Relaxed structures from a DFT study of Co substituting for Al at the coincidence interface of RuAl(110) with O-terminated α-quartz SiO2(0001)

They can include metastable forms and reference structures, such as a clean host or a free molecule. Learned potentials proposed many of the starting structures, and made any amorphous part.

A periodic cell (Al65CoO72Ru66Si30, net moment 2.5 μB), relaxed in r2SCAN with the first 38 atoms held:
234
Lattice="0 8.4365 0 -14.9137 0 0 -0.4803 -0.4658 24.4985" pbc="T T T"
Si -7.204 1.386 21.048
Si -12.244 1.448 21.085
Si -4.684 5.603 21.059
Si -9.737 5.685 21.062
Si -2.287 1.564 21.209
Si -14.626 5.866 21.15
O -5.94 1.934 21.897
O -3.353 5.96 21.913
O -13.342 0.714 22.037
O -10.944 1.733 22.004
O -10.786 4.905 22.041
O -5.75 5.009 22.131
O -13.321 6.007 22.081
O -8.534 6.11 22.073
O -8.107 0.61 22.187
O -1.005 1.626 22.215
O -3.445 1.168 22.319
O -0.766 5.387 22.341
Al -2.356 5.418 23.339
Al -5.171 1.172 23.378
Al -14.395 1.254 23.397
Ru -10.044 3.383 23.498
Ru -6.549 3.363 23.513
Al -11.093 0.989 23.643
Al -8.234 5.227 23.639
Al -11.251 5.661 23.627
Ru -9.485 7.542 23.556
Ru -12.856 7.611 23.581
Ru -3.693 7.573 23.608
Al -8.305 1.555 23.715
Ru -0.801 3.388 23.709
Al -14.129 5.356 23.68
Ru -6.838 7.683 23.672
Al -2.236 1.227 23.808
Ru -3.743 3.349 23.796
Al -5.337 5.646 23.759
Ru -0.823 7.485 23.801
Ru -12.723 3.238 23.884
Ru -6.236 1.703 1.103
Ru -12.237 1.81 1.056
Ru -9.24 5.947 1.142
Ru -3.235 5.898 1.108
Ru -0.332 6 1.146
Ru -9.252 1.714 1.186
Ru -3.333 1.748 1.185
Ru -0.238 1.688 1.196
Al -7.76 3.833 1.166
Al -4.839 3.855 1.244
Ru -12.207 5.896 1.169
Ru -6.296 5.954 1.181
Al -10.73 8.04 1.16
Al -4.752 8.042 1.202
Al -1.731 3.807 1.297
Al -13.821 3.878 1.331
Al -10.614 3.854 1.32
Al -13.639 8.048 1.262
Al -7.773 8.052 1.262
Al -1.853 8.093 1.277
Al -13.667 1.707 3.324
Al -10.735 1.721 3.326
Al -7.723 1.696 3.298
Al -4.801 1.72 3.309
Al -1.773 1.706 3.298
Ru -12.208 3.824 3.34
Ru -6.278 3.831 3.292
Ru -3.279 3.813 3.308
Al -13.702 5.936 3.322
Al -10.701 5.92 3.328
Al -7.783 5.946 3.308
Al -4.741 5.924 3.266
Al -1.775 5.933 3.303
Ru -12.185 8.032 3.311
Ru -9.247 8.048 3.32
Ru -6.246 8.031 3.326
Ru -3.291 8.043 3.312
Ru -0.274 8.039 3.309
Ru -9.203 3.806 3.353
Ru -0.282 3.816 3.373
Ru -6.246 1.701 5.442
Ru -3.273 1.703 5.397
Ru -0.255 1.697 5.42
Al -10.744 3.805 5.438
Al -7.699 3.812 5.428
Al -4.775 3.813 5.385
Al -1.78 3.805 5.409
Ru -6.252 5.929 5.383
Ru -3.249 5.926 5.385
Ru -0.279 5.922 5.429
Al -13.715 8.018 5.407
Al -10.674 8.031 5.433
Al -7.755 8.033 5.446
Al -4.742 8.034 5.432
Al -1.768 8.038 5.403
Ru -12.207 1.674 5.479
Ru -9.218 1.716 5.473
Al -13.647 3.816 5.456
Ru -12.186 5.934 5.478
Ru -9.219 5.901 5.487
Al -1.777 1.693 7.444
Al -4.741 5.919 7.393
Ru -3.277 3.802 7.458
Ru -0.265 3.798 7.499
Al -13.721 5.876 7.514
Al -7.666 5.947 7.532
Al -1.764 5.926 7.537
Ru -6.204 8.033 7.541
Ru -3.209 8.027 7.528
Al -13.688 1.723 7.571
Al -10.739 1.684 7.559
Al -7.695 1.661 7.551
Al -4.713 1.686 7.554
Ru -9.188 3.802 7.577
Ru -6.272 3.799 7.576
Al -10.697 5.903 7.596
Ru -12.238 8.002 7.556
Ru -0.239 8.026 7.586
Ru -12.122 3.792 7.71
Ru -9.28 8.011 7.682
Al -1.803 3.926 9.427
Al -4.621 3.694 9.542
Ru -9.222 1.64 9.623
Al -13.899 3.782 9.623
Ru -6.016 5.839 9.63
Ru -3.409 5.924 9.612
Al -4.672 8.111 9.621
Ru -6.182 1.73 9.746
Ru -0.378 1.678 9.663
Ru -7.804 3.844 9.713
Ru -12.301 5.832 9.685
Ru -9.08 6.012 9.711
Al -1.77 7.93 9.668
Ru -13.584 8.04 9.677
Al -7.473 8.021 9.661
Ru -3.065 1.703 9.79
Ru -10.381 3.867 9.832
Ru -0.246 5.925 9.759
Ru -10.968 8.05 9.783
Ru -12.243 1.779 9.899
Ru -12.202 3.659 11.514
Ru -9.206 7.949 11.494
Al -7.784 1.804 11.597
Co -6.086 3.756 11.578
Al -1.935 5.685 11.632
Al -10.803 5.976 11.641
Al -1.491 2.602 11.729
Al -7.406 6.004 11.74
Al -14.053 1.143 11.771
Al -4.602 1.497 11.756
Al -13.588 6.355 11.94
Al -10.443 1.887 11.962
O -2.283 4.058 12.602
O -4.672 2.951 12.841
O -14.474 8.046 12.768
O -4.773 0.197 12.888
O -14.926 2.426 12.941
O -8.892 2.575 12.882
O -7.326 4.641 12.926
O -13.55 4.718 12.87
O -11.944 6.734 12.936
O -7.078 7.259 12.908
O -1.832 6.703 13.023
O -10.409 0.49 13.103
Si -3.529 3.735 13.666
Si -8.349 3.787 13.834
Si -0.858 7.702 13.77
Si -5.977 8.061 13.763
Si -14.102 3.551 13.855
Si -11.255 7.837 13.938
O -1.693 0.556 14.298
O -4.219 5.023 14.313
O -6.865 0.849 14.382
O -9.597 4.683 14.36
O -12.418 0.199 14.723
O -12.949 2.773 14.71
O -2.865 2.825 14.813
O -15.06 4.335 14.892
O -10.288 7.103 15.012
O -5.347 7.248 15.033
O -7.581 3.205 15.13
O -15.098 7.015 15.066
Si -2.23 1.514 15.492
Si -12.422 1.534 15.632
Si -9.718 5.72 15.617
Si -4.652 5.915 15.596
Si -7.164 1.739 15.679
Si -14.759 5.641 15.81
O -10.934 1.799 16.209
O -13.207 5.705 16.237
O -8.263 5.906 16.284
O -0.976 1.931 16.417
O -3.284 6.161 16.441
O -3.356 0.866 16.452
O -8.385 1.133 16.546
O -5.831 1.848 16.575
O -5.72 5.182 16.578
O -10.723 5.138 16.744
O -13.406 1.244 16.87
O -0.764 5.499 17.111
Si -9.801 1.347 17.29
Si -7.136 5.4 17.338
Si -4.633 1.164 17.402
Si -12.162 5.406 17.429
Si -14.856 1.418 17.539
Si -2.294 5.611 17.589
O -5.075 -0.251 18.029
O -10.174 -0.055 18.015
O -7.561 4.012 18.061
O -2.715 4.132 18.065
O -0.453 0.013 18.15
O -12.652 4.089 18.229
O -9.683 2.511 18.406
O -7.018 6.527 18.494
O -12.097 6.656 18.453
O -4.285 2.153 18.636
O -14.732 2.508 18.725
O -2.273 6.628 18.846
Si -8.619 3.463 19.164
Si -6.05 7.613 19.183
Si -11.123 7.741 19.162
Si -3.541 3.432 19.253
Si -13.668 3.545 19.362
Si -1.269 7.775 19.369
O -6.899 0.38 19.826
O -11.99 0.501 19.802
O -9.363 4.722 19.826
O -4.547 4.517 19.869
O -14.516 4.755 20.002
O -2.192 0.432 20.093
O -7.922 2.653 20.362
O -10.304 7.033 20.358
O -5.192 6.969 20.376
O -12.837 2.849 20.546
O -2.571 2.964 20.474
O -15.135 7.223 20.464

A periodic cell (Al65CoO72Ru66Si30, net moment 3.6 μB), relaxed in r2SCAN with the first 38 atoms held:
234
Lattice="0 8.4365 0 -14.9137 0 0 -0.4803 -0.4658 24.4985" pbc="T T T"
Si -7.204 1.386 21.048
Si -12.244 1.448 21.085
Si -4.684 5.603 21.059
Si -9.737 5.685 21.062
Si -2.287 1.564 21.209
Si -14.626 5.866 21.15
O -5.94 1.934 21.897
O -3.353 5.96 21.913
O -13.342 0.714 22.037
O -10.944 1.733 22.004
O -10.786 4.905 22.041
O -5.75 5.009 22.131
O -13.321 6.007 22.081
O -8.534 6.11 22.073
O -8.107 0.61 22.187
O -1.005 1.626 22.215
O -3.445 1.168 22.319
O -0.766 5.387 22.341
Al -2.356 5.418 23.339
Al -5.171 1.172 23.378
Al -14.395 1.254 23.397
Ru -10.044 3.383 23.498
Ru -6.549 3.363 23.513
Al -11.093 0.989 23.643
Al -8.234 5.227 23.639
Al -11.251 5.661 23.627
Ru -9.485 7.542 23.556
Ru -12.856 7.611 23.581
Ru -3.693 7.573 23.608
Al -8.305 1.555 23.715
Ru -0.801 3.388 23.709
Al -14.129 5.356 23.68
Ru -6.838 7.683 23.672
Al -2.236 1.227 23.808
Ru -3.743 3.349 23.796
Al -5.337 5.646 23.759
Ru -0.823 7.485 23.801
Ru -12.723 3.238 23.884
Ru -6.242 1.719 1.101
Ru -12.25 1.823 1.053
Ru -3.241 5.912 1.11
Ru -9.247 5.962 1.14
Ru -0.346 6.014 1.146
Ru -9.264 1.729 1.182
Ru -0.248 1.703 1.198
Ru -3.342 1.765 1.181
Al -7.771 3.845 1.163
Al -4.847 3.873 1.243
Ru -12.22 5.91 1.167
Ru -6.305 5.969 1.179
Al -10.743 8.051 1.158
Al -4.76 8.056 1.199
Al -1.739 3.823 1.296
Al -13.839 3.894 1.333
Al -10.627 3.872 1.317
Al -13.65 8.062 1.258
Al -7.783 8.07 1.259
Al -1.864 8.109 1.277
Al -13.693 1.735 3.326
Al -10.761 1.749 3.313
Al -7.737 1.726 3.287
Al -1.795 1.733 3.296
Al -4.816 1.75 3.305
Ru -9.223 3.834 3.343
Ru -3.292 3.843 3.305
Ru -12.238 3.853 3.333
Ru -6.293 3.864 3.284
Al -10.727 5.948 3.317
Al -13.732 5.964 3.32
Al -7.796 5.975 3.309
Al -4.754 5.954 3.27
Al -1.803 5.965 3.314
Ru -12.209 8.06 3.308
Ru -9.27 8.076 3.31
Ru -6.264 8.06 3.318
Ru -3.31 8.074 3.31
Ru -0.295 8.066 3.305
Ru -0.311 3.848 3.382
Ru -6.272 1.748 5.426
Ru -3.297 1.747 5.396
Ru -0.294 1.747 5.422
Al -10.795 3.849 5.407
Al -7.716 3.859 5.408
Al -4.78 3.862 5.372
Al -1.829 3.855 5.437
Ru -6.262 5.973 5.392
Ru -3.281 5.975 5.408
Ru -0.316 5.961 5.441
Al -13.756 8.064 5.407
Al -10.71 8.073 5.427
Al -7.793 8.077 5.418
Al -4.768 8.081 5.427
Al -1.785 8.081 5.387
Ru -12.239 1.71 5.47
Ru -9.25 1.763 5.451
Al -13.683 3.857 5.46
Ru -9.264 5.941 5.462
Ru -12.235 5.985 5.471
Al -10.756 1.735 7.537
Al -7.743 1.725 7.533
Al -13.734 1.78 7.543
Al -4.741 1.756 7.544
Al -1.812 1.769 7.46
Ru -9.246 3.849 7.52
Ru -6.267 3.854 7.541
Ru -3.346 3.874 7.512
Ru -0.312 3.853 7.519
Al -13.769 5.933 7.525
Al -7.733 6.009 7.465
Al -4.757 6.002 7.469
Ru -6.275 8.103 7.504
Ru -3.214 8.086 7.501
Al -10.766 5.96 7.564
Al -1.804 5.971 7.573
Ru -12.283 8.063 7.584
Ru -0.281 8.079 7.598
Ru -12.162 3.847 7.694
Ru -9.326 8.07 7.675
Al -4.713 8.215 9.437
Al -1.851 3.966 9.477
Al -13.939 3.83 9.635
Ru -7.848 3.964 9.552
Ru -6.239 5.981 9.586
Ru -9.179 6.067 9.636
Ru -9.246 1.675 9.658
Ru -0.38 1.713 9.667
Ru -6.237 1.823 9.725
Al -4.751 3.845 9.678
Ru -12.364 5.859 9.706
Al -1.809 8.007 9.706
Ru -13.65 8.072 9.701
Al -7.544 8.143 9.681
Ru -12.244 1.8 9.766
Ru -3.116 1.783 9.77
Ru -10.431 3.881 9.802
Ru -3.404 6.025 9.764
Ru -0.304 5.97 9.79
Ru -11.036 8.072 9.775
Ru -12.257 3.574 11.494
Ru -9.254 7.775 11.482
Al -7.728 2.494 11.553
Al -4.931 6.681 11.598
Co -13.877 1.218 11.703
Al -4.717 1.535 11.706
Al -2.026 5.632 11.745
Al -7.558 5.789 11.742
Al -10.842 5.861 11.653
Al -1.409 2.56 11.793
Al -10.488 1.767 11.904
Al -13.614 6.326 12.032
O -4.783 -0.104 12.621
O -2.311 3.95 12.641
O -7.512 4.207 12.657
O -14.469 7.791 12.819
O -9.011 2.367 12.932
O -13.559 4.631 12.862
O -10.463 0.341 13.018
O -14.984 2.412 13.037
O -11.937 6.593 12.989
O -6.354 6.55 12.956
O -4.555 2.586 13.093
O -1.866 6.573 13.188
Si -3.49 3.559 13.756
Si -0.835 7.598 13.838
Si -5.788 7.819 13.823
Si -14.098 3.49 13.893
Si -8.422 3.575 13.853
Si -11.248 7.725 13.947
O -6.859 0.476 14.334
O -1.682 0.49 14.296
O -4.214 4.885 14.337
O -9.542 4.551 14.464
O -12.915 2.7 14.718
O -12.363 0.11 14.774
O -2.716 2.833 14.972
O -7.487 2.967 15.015
O -14.977 4.33 14.957
O -10.21 7.022 14.987
O -4.976 7.264 15.1
O -15.123 7.004 15.215
Si -2.094 1.461 15.53
Si -12.34 1.479 15.632
Si -7.086 1.508 15.591
Si -4.471 5.817 15.636
Si -9.642 5.67 15.653
Si -14.668 5.621 15.878
O -10.817 1.756 16.133
O -13.092 5.704 16.221
O -8.153 5.867 16.246
O -5.709 1.652 16.403
O -0.772 1.834 16.367
O -3.084 6.01 16.43
O -8.299 0.995 16.522
O -3.182 0.829 16.556
O -5.618 5.203 16.61
O -10.623 5.151 16.827
O -13.234 1.215 16.949
O -0.587 5.418 17.237
Si -9.716 1.308 17.251
Si -4.537 1.122 17.385
Si -7.048 5.408 17.351
Si -12.093 5.414 17.453
Si -14.714 1.377 17.558
Si -2.135 5.54 17.646
O -10.136 -0.053 18.022
O -4.984 -0.26 18.077
O -7.479 4.033 18.088
O -2.6 4.087 18.139
O -15.257 -0.005 18.189
O -9.577 2.512 18.32
O -12.599 4.108 18.256
O -6.977 6.565 18.473
O -12.074 6.676 18.461
O -4.333 2.213 18.566
O -14.67 2.504 18.713
O -2.204 6.627 18.84
Si -8.579 3.476 19.152
Si -6.013 7.634 19.197
Si -11.099 7.757 19.166
Si -3.55 3.435 19.254
Si -13.638 3.559 19.368
Si -1.225 7.789 19.376
O -6.88 0.401 19.811
O -11.971 0.517 19.796
O -4.544 4.552 19.834
O -9.354 4.719 19.817
O -14.509 4.76 19.998
O -2.168 0.46 20.06
O -7.924 2.655 20.365
O -10.289 7.04 20.361
O -5.2 6.982 20.411
O -2.631 2.959 20.505
O -15.131 7.241 20.506
O -12.826 2.861 20.563

A periodic cell (Al65CoO72Ru66Si30, net moment 3.7 μB), relaxed in r2SCAN with the first 38 atoms held:
234
Lattice="0 8.4365 0 -14.9137 0 0 -0.4803 -0.4658 24.4985" pbc="T T T"
Si -7.204 1.386 21.048
Si -12.244 1.448 21.085
Si -4.684 5.603 21.059
Si -9.737 5.685 21.062
Si -2.287 1.564 21.209
Si -14.626 5.866 21.15
O -5.94 1.934 21.897
O -3.353 5.96 21.913
O -13.342 0.714 22.037
O -10.944 1.733 22.004
O -10.786 4.905 22.041
O -5.75 5.009 22.131
O -13.321 6.007 22.081
O -8.534 6.11 22.073
O -8.107 0.61 22.187
O -1.005 1.626 22.215
O -3.445 1.168 22.319
O -0.766 5.387 22.341
Al -2.356 5.418 23.339
Al -5.171 1.172 23.378
Al -14.395 1.254 23.397
Ru -10.044 3.383 23.498
Ru -6.549 3.363 23.513
Al -11.093 0.989 23.643
Al -8.234 5.227 23.639
Al -11.251 5.661 23.627
Ru -9.485 7.542 23.556
Ru -12.856 7.611 23.581
Ru -3.693 7.573 23.608
Al -8.305 1.555 23.715
Ru -0.801 3.388 23.709
Al -14.129 5.356 23.68
Ru -6.838 7.683 23.672
Al -2.236 1.227 23.808
Ru -3.743 3.349 23.796
Al -5.337 5.646 23.759
Ru -0.823 7.485 23.801
Ru -12.723 3.238 23.884
Ru -6.241 1.716 1.103
Ru -12.248 1.82 1.054
Ru -3.241 5.909 1.11
Ru -9.246 5.957 1.141
Ru -0.344 6.009 1.147
Ru -9.262 1.725 1.183
Ru -0.248 1.7 1.198
Ru -3.342 1.762 1.182
Al -7.767 3.842 1.165
Al -4.847 3.869 1.248
Ru -12.217 5.905 1.167
Ru -6.303 5.965 1.179
Al -10.74 8.048 1.156
Al -4.761 8.052 1.201
Al -1.74 3.819 1.299
Al -13.836 3.889 1.336
Al -10.623 3.867 1.319
Al -13.649 8.059 1.256
Al -7.78 8.066 1.259
Al -1.865 8.105 1.275
Al -13.692 1.73 3.324
Al -10.757 1.742 3.315
Al -7.736 1.718 3.29
Al -4.815 1.744 3.309
Al -1.794 1.73 3.301
Ru -12.23 3.843 3.336
Ru -3.294 3.837 3.314
Ru -6.294 3.857 3.294
Al -10.724 5.94 3.319
Al -4.756 5.948 3.271
Al -13.725 5.956 3.318
Al -7.789 5.968 3.31
Al -1.803 5.957 3.312
Ru -12.206 8.053 3.302
Ru -9.267 8.066 3.309
Ru -6.262 8.054 3.321
Ru -3.307 8.069 3.308
Ru -0.294 8.061 3.299
Ru -9.217 3.826 3.35
Ru -0.308 3.842 3.386
Ru -6.271 1.738 5.43
Ru -3.294 1.734 5.402
Ru -0.286 1.732 5.429
Al -10.776 3.835 5.427
Al -7.717 3.846 5.433
Al -1.825 3.847 5.439
Al -4.787 3.852 5.389
Ru -6.261 5.961 5.399
Ru -3.282 5.972 5.407
Ru -0.31 5.958 5.432
Al -13.749 8.05 5.393
Al -10.709 8.058 5.416
Al -7.786 8.065 5.417
Al -4.768 8.071 5.426
Al -1.78 8.073 5.384
Ru -12.238 1.701 5.465
Ru -9.249 1.75 5.455
Al -13.678 3.846 5.459
Ru -9.252 5.928 5.463
Ru -12.224 5.964 5.468
Al -10.784 1.72 7.535
Al -7.743 1.707 7.534
Al -4.743 1.744 7.53
Al -1.804 1.775 7.462
Ru -0.296 3.846 7.516
Ru -3.353 3.865 7.519
Al -13.758 5.914 7.514
Al -1.798 5.946 7.546
Al -7.729 5.987 7.485
Al -4.759 5.984 7.465
Ru -12.285 8.038 7.547
Ru -6.265 8.084 7.51
Ru -3.178 8.073 7.523
Al -13.722 1.763 7.559
Ru -9.212 3.829 7.584
Ru -6.287 3.837 7.588
Al -10.745 5.933 7.556
Ru -9.328 8.06 7.647
Ru -0.293 8.064 7.628
Ru -12.155 3.823 7.702
Al -4.696 8.192 9.435
Al -1.846 3.949 9.453
Ru -9.298 1.658 9.613
Al -13.927 3.83 9.629
Ru -9.166 6.022 9.615
Ru -6.215 5.954 9.597
Ru -0.388 1.721 9.659
Ru -6.218 1.786 9.717
Ru -3.145 1.78 9.748
Al -4.751 3.843 9.697
Ru -7.824 3.883 9.683
Ru -12.336 5.843 9.681
Ru -3.37 6.031 9.748
Ru -13.634 8.039 9.674
Ru -11.005 8.048 9.729
Al -7.562 8.091 9.663
Co -1.789 8.051 9.716
Ru -10.4 3.875 9.835
Ru -0.322 5.974 9.772
Ru -12.286 1.779 9.868
Al -7.803 1.852 11.526
Ru -12.215 3.605 11.493
Ru -9.284 7.886 11.473
Al -10.824 5.925 11.631
Al -4.88 6.713 11.599
Al -4.654 1.566 11.708
Al -1.513 2.552 11.715
Al -1.973 5.662 11.725
Al -14.104 1.089 11.775
Al -7.591 5.947 11.751
Al -13.61 6.29 11.932
Al -10.486 1.822 11.967
O -4.649 -0.041 12.646
O -2.269 3.976 12.642
O -13.566 4.635 12.848
O -7.633 4.569 12.81
O -14.483 7.995 12.8
O -8.916 2.392 12.897
O -11.983 6.644 12.943
O -6.285 6.69 12.883
O -14.939 2.36 12.963
O -10.456 0.384 13.075
O -4.544 2.656 13.069
O -1.812 6.624 13.157
Si -3.473 3.61 13.746
Si -8.406 3.647 13.821
Si -0.829 7.66 13.843
Si -5.712 7.905 13.806
Si -14.089 3.477 13.862
Si -11.256 7.72 13.942
O -1.683 0.518 14.345
O -6.801 0.553 14.295
O -4.181 4.95 14.312
O -9.649 4.404 14.546
O -12.935 2.672 14.702
O -12.365 0.089 14.795
O -14.99 4.305 14.918
O -10.236 6.947 14.944
O -2.724 2.87 14.973
O -7.439 3.022 14.967
O -15.043 6.994 15.142
O -4.969 7.308 15.104
Si -12.351 1.469 15.637
Si -2.115 1.507 15.56
Si -7.081 1.569 15.56
Si -9.678 5.602 15.646
Si -4.478 5.852 15.626
Si -14.662 5.6 15.837
O -10.841 1.762 16.146
O -13.095 5.658 16.212
O -8.177 5.831 16.211
O -5.73 1.683 16.425
O -0.798 1.88 16.402
O -3.099 6.035 16.438
O -8.314 1.03 16.457
O -3.206 0.862 16.564
O -5.629 5.221 16.578
O -13.261 1.217 16.943
O -10.628 5.165 16.877
Si -9.712 1.318 17.235
O -0.605 5.431 17.184
Si -7.064 5.411 17.319
Si -4.563 1.14 17.397
Si -12.107 5.419 17.468
Si -14.73 1.386 17.571
Si -2.143 5.543 17.635
O -10.124 -0.047 18.012
O -4.992 -0.251 18.078
O -7.469 4.042 18.084
O -2.602 4.085 18.125
O -0.365 -0.004 18.18
O -9.561 2.513 18.311
O -12.607 4.117 18.28
O -6.993 6.58 18.434
O -12.101 6.704 18.447
O -4.343 2.218 18.586
O -14.669 2.494 18.741
O -2.193 6.612 18.846
Si -8.568 3.48 19.147
Si -6.028 7.629 19.186
Si -11.098 7.765 19.153
Si -3.543 3.439 19.253
Si -13.642 3.559 19.386
Si -1.227 7.786 19.379
O -6.891 0.395 19.813
O -11.961 0.531 19.789
O -4.533 4.555 19.836
O -9.347 4.716 19.822
O -14.524 4.759 19.999
O -2.173 0.452 20.067
O -10.297 7.031 20.346
O -7.915 2.657 20.361
O -5.217 6.969 20.398
O -2.617 2.959 20.498
O -15.123 7.244 20.503
O -12.829 2.867 20.583

A periodic cell (Al65CoO72Ru66Si30, net moment 3.6 μB), relaxed in r2SCAN with the first 38 atoms held:
234
Lattice="0 8.4365 0 -14.9137 0 0 -0.4803 -0.4658 24.4985" pbc="T T T"
Si -7.204 1.386 21.048
Si -12.244 1.448 21.085
Si -4.684 5.603 21.059
Si -9.737 5.685 21.062
Si -2.287 1.564 21.209
Si -14.626 5.866 21.15
O -5.94 1.934 21.897
O -3.353 5.96 21.913
O -13.342 0.714 22.037
O -10.944 1.733 22.004
O -10.786 4.905 22.041
O -5.75 5.009 22.131
O -13.321 6.007 22.081
O -8.534 6.11 22.073
O -8.107 0.61 22.187
O -1.005 1.626 22.215
O -3.445 1.168 22.319
O -0.766 5.387 22.341
Al -2.356 5.418 23.339
Al -5.171 1.172 23.378
Al -14.395 1.254 23.397
Ru -10.044 3.383 23.498
Ru -6.549 3.363 23.513
Al -11.093 0.989 23.643
Al -8.234 5.227 23.639
Al -11.251 5.661 23.627
Ru -9.485 7.542 23.556
Ru -12.856 7.611 23.581
Ru -3.693 7.573 23.608
Al -8.305 1.555 23.715
Ru -0.801 3.388 23.709
Al -14.129 5.356 23.68
Ru -6.838 7.683 23.672
Al -2.236 1.227 23.808
Ru -3.743 3.349 23.796
Al -5.337 5.646 23.759
Ru -0.823 7.485 23.801
Ru -12.723 3.238 23.884
Ru -6.244 1.716 1.102
Ru -12.248 1.82 1.053
Ru -3.243 5.908 1.108
Ru -9.247 5.957 1.14
Ru -0.345 6.009 1.145
Ru -9.263 1.725 1.183
Ru -0.248 1.699 1.196
Ru -3.343 1.763 1.181
Al -7.77 3.842 1.163
Al -4.85 3.869 1.246
Ru -12.218 5.904 1.166
Ru -6.304 5.965 1.178
Al -10.741 8.048 1.156
Al -4.762 8.053 1.198
Al -1.74 3.819 1.296
Al -13.837 3.888 1.334
Al -10.624 3.867 1.319
Al -13.649 8.058 1.256
Al -7.783 8.066 1.259
Al -1.866 8.104 1.274
Al -13.693 1.728 3.323
Al -10.758 1.741 3.315
Al -7.74 1.716 3.291
Al -4.82 1.744 3.304
Al -1.795 1.726 3.296
Ru -12.233 3.842 3.336
Ru -9.218 3.825 3.35
Ru -3.296 3.834 3.307
Ru -6.299 3.856 3.291
Al -10.724 5.938 3.316
Al -4.758 5.945 3.268
Al -13.728 5.955 3.315
Al -7.793 5.968 3.306
Al -1.806 5.956 3.305
Ru -12.207 8.052 3.304
Ru -9.27 8.066 3.31
Ru -6.265 8.052 3.319
Ru -3.312 8.067 3.306
Ru -0.294 8.058 3.299
Ru -0.31 3.839 3.38
Ru -6.275 1.736 5.428
Ru -3.3 1.736 5.391
Ru -0.291 1.731 5.422
Al -10.776 3.832 5.425
Al -7.721 3.844 5.435
Al -1.832 3.84 5.431
Al -4.794 3.85 5.383
Ru -0.318 5.946 5.423
Ru -6.268 5.96 5.395
Ru -3.286 5.961 5.398
Al -13.752 8.046 5.396
Al -10.711 8.056 5.421
Al -7.794 8.065 5.418
Al -4.771 8.068 5.422
Al -1.786 8.069 5.379
Ru -12.241 1.695 5.469
Ru -9.253 1.749 5.458
Al -13.679 3.839 5.458
Ru -9.252 5.926 5.46
Ru -12.226 5.961 5.462
Al -10.789 1.714 7.536
Al -7.746 1.708 7.535
Al -4.746 1.744 7.531
Al -1.814 1.751 7.451
Ru -0.315 3.835 7.505
Ru -3.355 3.861 7.505
Al -13.771 5.905 7.489
Al -10.73 5.933 7.541
Al -7.732 5.985 7.487
Al -4.762 5.982 7.459
Al -1.809 5.956 7.546
Ru -6.275 8.085 7.503
Ru -3.215 8.072 7.491
Al -13.728 1.756 7.558
Ru -9.217 3.828 7.592
Ru -6.29 3.837 7.588
Ru -12.286 8.019 7.57
Ru -0.272 8.056 7.581
Ru -12.153 3.829 7.695
Ru -9.332 8.058 7.654
Al -1.858 3.966 9.448
Al -4.706 8.202 9.425
Ru -9.303 1.66 9.613
Al -13.944 3.8 9.614
Ru -12.347 5.832 9.619
Ru -9.169 6.037 9.633
Ru -6.211 5.958 9.595
Ru -0.409 1.708 9.664
Ru -6.221 1.793 9.718
Al -4.743 3.834 9.69
Ru -7.827 3.896 9.687
Ru -13.651 8.044 9.69
Al -1.799 7.998 9.675
Al -7.55 8.098 9.657
Ru -3.133 1.785 9.76
Ru -10.403 3.872 9.846
Ru -0.284 5.947 9.754
Ru -3.395 6.023 9.759
Ru -11.04 8.059 9.761
Ru -12.294 1.786 9.867
Al -7.806 1.886 11.526
Ru -12.247 3.633 11.478
Ru -9.271 7.921 11.451
Al -10.842 5.933 11.616
Al -4.875 6.741 11.609
Al -4.66 1.576 11.714
Al -1.496 2.604 11.735
Al -1.979 5.667 11.727
Al -7.58 5.954 11.747
Al -14.107 1.113 11.792
Co -13.612 6.258 11.802
Al -10.497 1.845 11.974
O -4.648 -0.028 12.657
O -2.28 4.003 12.652
O -7.619 4.584 12.813
O -14.519 8.151 12.83
O -8.925 2.429 12.89
O -13.413 4.526 12.906
O -6.287 6.71 12.879
O -14.966 2.398 12.953
O -11.791 6.57 13.001
O -10.432 0.409 13.075
O -4.538 2.665 13.074
O -1.786 6.661 13.12
Si -3.476 3.622 13.761
Si -8.402 3.67 13.826
Si -0.818 7.703 13.831
Si -5.715 7.915 13.816
Si -14.074 3.444 13.896
Si -11.166 7.705 13.964
O -6.803 0.565 14.299
O -4.188 4.963 14.319
O -1.732 0.518 14.361
O -9.634 4.441 14.551
O -12.979 2.574 14.738
O -12.308 0.021 14.826
O -14.977 4.322 14.906
O -2.724 2.889 14.988
O -7.44 3.03 14.967
O -10.101 7.017 14.988
O -15.047 7.016 15.131
O -4.983 7.31 15.117
Si -2.118 1.517 15.57
Si -7.081 1.579 15.565
Si -4.471 5.86 15.639
Si -12.35 1.397 15.665
Si -9.638 5.628 15.665
Si -14.655 5.624 15.818
O -10.849 1.749 16.17
O -13.09 5.671 16.21
O -8.136 5.804 16.239
O -5.728 1.692 16.427
O -0.782 1.877 16.394
O -3.086 6.05 16.434
O -8.309 1.041 16.467
O -3.202 0.887 16.592
O -5.595 5.213 16.611
O -10.618 5.194 16.874
O -13.258 1.141 16.971
Si -9.708 1.316 17.247
O -0.598 5.441 17.17
Si -7.032 5.392 17.35
Si -4.567 1.151 17.409
Si -12.101 5.43 17.461
Si -14.73 1.372 17.572
Si -2.132 5.542 17.628
O -10.106 -0.047 18.032
O -4.995 -0.244 18.082
O -7.439 4.024 18.113
O -2.6 4.083 18.114
O -0.392 -0.003 18.188
O -9.557 2.519 18.316
O -12.595 4.124 18.277
O -6.977 6.564 18.462
O -12.099 6.709 18.451
O -4.357 2.227 18.601
O -14.656 2.495 18.729
O -2.193 6.595 18.856
Si -8.564 3.478 19.157
Si -6.021 7.632 19.196
Si -11.095 7.765 19.158
Si -3.538 3.444 19.25
Si -13.633 3.562 19.378
Si -1.24 7.778 19.387
O -6.891 0.398 19.812
O -11.96 0.531 19.792
O -4.526 4.563 19.834
O -9.342 4.722 19.82
O -14.518 4.76 19.998
O -2.188 0.441 20.078
O -7.928 2.656 20.379
O -10.302 7.033 20.358
O -5.209 6.98 20.412
O -2.61 2.959 20.494
O -15.128 7.245 20.51
O -12.827 2.867 20.581
